First-principles data

## MgAl2O4 spinel (Fd-3m), -0.8% biaxial strain in the (111) plane
PBEsol results
strain energy per atom: 1.811 meV per atom
average in-plane stress (σxx + σyy)/2 (tensile > 0): -3.531 GPa

## monoclinic CsRbAuF6 (cesium rubidium gold fluoride) (Cm, no. 8), +3% biaxial strain in the (010) plane, other dimensions held
PBEsol results
strain energy per atom: 3.785 meV per atom
average in-plane stress (σxx + σyy)/2 (tensile > 0): 0.947 GPa

## GaAl4N5 (Immm), -3% uniaxial strain along [010]
PET-OMat-S (machine-learned potential) results
strain energy per atom: 7.528 meV per atom
applied uniaxial stress (σ > 0 for tension): -9.822 GPa

## rhombohedral ordered MgSe0.5Te0.5 (R3m, no. 160), -3.6% biaxial strain in the (0001) plane
r2SCAN results
strain energy per atom: 20.15 meV per atom
average in-plane stress (σxx + σyy)/2 (tensile > 0): -3.104 GPa

## monoclinic Ag2Se3Si (P2_1/c, no. 14), -3.6% uniaxial strain along [010]
r2SCAN results
strain energy per atom: 4.062 meV per atom
applied uniaxial stress (σ > 0 for tension): -1.473 GPa

## BeHgS2 (Cm), -0.75% biaxial strain in the (001) plane
PET-OMat-S (machine-learned potential) results
strain energy per atom: 0.754 meV per atom
average in-plane stress (σxx + σyy)/2 (tensile > 0): -0.801 GPa

## rhombohedral F2Lu2OSe (R-3m, no. 166), +2% biaxial strain in the (11-20) plane, other dimensions held
PBEsol results
remark: doubtful: two programs disagree under PBEsol
strain energy per atom: 9.311 meV per atom

## tetragonal AlAs2Ga2P (I-4m2, no. 119), +1.6% biaxial strain in the (001) plane, other dimensions held
BEEF-vdW results
strain energy per atom: 5.104 meV per atom
average in-plane stress (σxx + σyy)/2 (tensile > 0): 2.276 GPa

## Mg5ZnO6 (R32), +1% biaxial strain in the (0001) plane
PBEsol results
strain energy per atom: 1.548 meV per atom
average in-plane stress (σxx + σyy)/2 (tensile > 0): 2.385 GPa

## wurtzite boron nitride, +2.4% uniaxial strain along [11-20]
r2SCAN results
strain energy per atom: 9.332 meV per atom
applied uniaxial stress (σ > 0 for tension): 21.20 GPa

## trigonal GaIn2SeTe2 (P-3m1, no. 164), -1.5% biaxial strain in the (11-20) plane
r2SCAN+SOC results
strain energy per atom: 2.934 meV per atom
average in-plane stress (σxx + σyy)/2 (tensile > 0): -1.191 GPa

## rhombohedral HgSTe4Zn4 (R3m, no. 160), +1% uniaxial strain along [1-100]
PET-MAD-S 1.6 (machine-learned potential) results
strain energy per atom: 0.540 meV per atom
applied uniaxial stress (σ > 0 for tension): 0.588 GPa

## CoPS (Pmn21), -2% uniaxial strain along [100]
PET-OMat-S (machine-learned potential) results
strain energy per atom: 3.428 meV per atom
applied uniaxial stress (σ > 0 for tension): -4.051 GPa

## monoclinic Na2Li2SnO4 (sodium lithium tin oxide) (C2/m, no. 12), +3% uniaxial strain along [100]
LDA results
strain energy per atom: 3.458 meV per atom
applied uniaxial stress (σ > 0 for tension): 3.224 GPa

## rhombohedral Mg2S3TeZn2 (R3m, no. 160), +1.5% biaxial strain in the (0001) plane
TM results
strain energy per atom: 4.047 meV per atom
average in-plane stress (σxx + σyy)/2 (tensile > 0): 1.548 GPa

## trigonal MgSeTe2Zn2 (P3m1, no. 156), +3.6% uniaxial strain along [0001], other dimensions held
MS-PBEl results
strain energy per atom: 8.083 meV per atom
applied uniaxial stress (σ > 0 for tension): 2.555 GPa

## In4Ga2As3Sb3 (P3m1), +0.5% uniaxial strain along [1-100]
PBEsol results
strain energy per atom: 0.151 meV per atom
applied uniaxial stress (σ > 0 for tension): 0.328 GPa

## hexagonal molybdenum phosphide, +4.5% shear strain between [0001] and [11-20]
PET-MAD-S 1.6 (machine-learned potential) results
strain energy per atom: 13.78 meV per atom
σ_shear: 6.784 GPa

## HgGeS (P3m1), +1.2% biaxial strain in the (0001) plane
r2SCAN+rVV10 results
strain energy per atom: 1.501 meV per atom
average in-plane stress (σxx + σyy)/2 (tensile > 0): 0.766 GPa

## τ-manganese aluminum (P4/mmm, no. 123), +1% uniaxial strain along [100]
HSE06 results
remark: doubtful
strain energy per atom: 0.857 meV per atom
applied uniaxial stress (σ > 0 for tension): 1.748 GPa

## wurtzite ZnO (P63mc), -3% biaxial strain in the (10-10) plane, other dimensions held
LDA results
strain energy per atom: 23.61 meV per atom
average in-plane stress (σxx + σyy)/2 (tensile > 0): -11.56 GPa

## rhombohedral AsClSr2 (R-3m, no. 166), +2% biaxial strain in the (0001) plane
vdW-DF2 results
strain energy per atom: 4.544 meV per atom
average in-plane stress (σxx + σyy)/2 (tensile > 0): 1.165 GPa

## monoclinic Rb2YScSe4 (rubidium yttrium scandium selenide) (P2/m, no. 10), +2.4% uniaxial strain along [001]
r2SCAN results
strain energy per atom: 3.212 meV per atom
applied uniaxial stress (σ > 0 for tension): 1.444 GPa

## cubic ordered Mg0.25Zn0.75S (P-43m, no. 215), -1.5% biaxial strain in the (001) plane
SCAN results
strain energy per atom: 3.503 meV per atom
average in-plane stress (σxx + σyy)/2 (tensile > 0): -1.697 GPa

## orthorhombic AlAs3Ga3P (Pmm2, no. 25), +3% biaxial strain in the (001) plane
GFN1-xTB (tight binding) results
strain energy per atom: 10.30 meV per atom
average in-plane stress (σxx + σyy)/2 (tensile > 0): 2.310 GPa

## K2LaYO4 (P2/m), +1.12% shear strain between [010] and [001]
PBEsol results
strain energy per atom: 0.216 meV per atom
σ_shear: 0.365 GPa

## monoclinic Cl2PtS2 (C2/m, no. 12), +2.4% uniaxial strain along [010]
rVV10 results
strain energy per atom: 3.531 meV per atom
applied uniaxial stress (σ > 0 for tension): 2.208 GPa

## hexagonal CsKPdGe2 (cesium potassium palladium germanide) (P-6m2, no. 187), +1% biaxial strain in the (10-10) plane
PBEsol results
strain energy per atom: 2.095 meV per atom
average in-plane stress (σxx + σyy)/2 (tensile > 0): 0.799 GPa

## Sr4HfPbO8 (P2/m), +4.5% shear strain between [001] and [010]
LDA results
strain energy per atom: 6.133 meV per atom
σ_shear: 2.980 GPa

## rhombohedral ordered Sc0.5In0.5N (R3m, no. 160), -0.75% uniaxial strain along [0001]
r2SCAN results
strain energy per atom: 0.524 meV per atom
applied uniaxial stress (σ > 0 for tension): -1.441 GPa

## zinc-blende Si0.5Ge0.5 (F-43m, no. 216), +1.2% biaxial strain in the (111) plane
PBEsol results
strain energy per atom: 3.612 meV per atom
average in-plane stress (σxx + σyy)/2 (tensile > 0): 2.225 GPa

## orthorhombic AsIn5NP3 (Imm2, no. 44), -2% uniaxial strain along [100]
r2SCAN results
strain energy per atom: 2.961 meV per atom
applied uniaxial stress (σ > 0 for tension): -2.001 GPa